Computed values

Er1 Rh3 Si2 (Imma, No. 74); r2SCAN; dNN(Rh–Si): 2.39 Å; dNN(Er–Rh): 3.03 Å
Cl1 Cs2 N3 (P4/mbm, No. 127); r2SCAN+rVV10; distance between nearest nitrogen atoms: 1.18 Å; dNN(Cs–N): 3.18 Å; dNN(Cs–Cl): 3.61 Å
Cu2 Se2 Tl1 (I4/mmm, No. 139); r2SCAN; dNN(Cu–Se): 2.45 Å; dNN(Tl–Se): 3.42 Å
Al1 Co2 (Cmcm, No. 63); r2SCAN; distance between nearest cobalt atoms: 2.41 Å; dNN(Co–Al): 2.45 Å
Ag3 Se4 Te1 (C2/m, No. 12); r2SCAN; dNN(Ag–Se): 2.64 Å; dNN(Te–Se): 2.83 Å
SrPbCl4 (I41/amd); r2SCAN+rVV10; dNN(Pb–Cl): 3.01 Å; dNN(Sr–Cl): 3.01 Å
ScHf2Co3 (P4/mmm); r2SCAN; dNN(Hf–Co): 2.68 Å; dNN(Sc–Co): 2.79 Å
K1 Li1 Se2 Sn1 (C2/m, No. 12); r2SCAN+rVV10; dNN(Li–Se): 2.49 Å; dNN(Sn–Se): 2.65 Å; dNN(K–Se): 3.27 Å
C11H12O5S (P-1, No. 2); r2SCAN+rVV10; dNN(H–O): 1.01 Å; dNN(C–H): 1.08 Å; dNN(C–O): 1.22 Å; distance between nearest carbon atoms: 1.39 Å; dNN(O–S): 1.45 Å
Na5FeO4 (Pbca); r2SCAN+U; dNN(Fe–O): 1.88 Å; dNN(Na–O): 2.22 Å
B1 Mg1 (R-3m, No. 166); r2SCAN; distance between nearest boron atoms: 1.80 Å; dNN(Mg–B): 2.45 Å
Hf1 Ir4 Sc3 (I4/mmm, No. 139); r2SCAN; dNN(Hf–Ir): 2.79 Å; dNN(Sc–Ir): 2.79 Å
La(OH)2I (P21/m); r2SCAN; dNN(O–H): 0.97 Å; dNN(La–O): 2.45 Å; dNN(H–I): 2.88 Å
Ba2PtUS6 (I4/m); r2SCAN+rVV10; dNN(Pt–S): 2.32 Å; dNN(U–S): 2.53 Å; dNN(Ba–S): 3.30 Å
SrRu2Ge2B (P4/mmm); r2SCAN; dNN(Ru–B): 2.09 Å; dNN(Ru–Ge): 2.58 Å; dNN(Sr–B): 2.84 Å
C7H5ClN4O (P21/c); r2SCAN+rVV10; dNN(C–H): 1.08 Å; dNN(O–N): 1.24 Å; dNN(C–N): 1.32 Å; distance between nearest nitrogen atoms: 1.32 Å; distance between nearest carbon atoms: 1.39 Å; dNN(C–Cl): 1.67 Å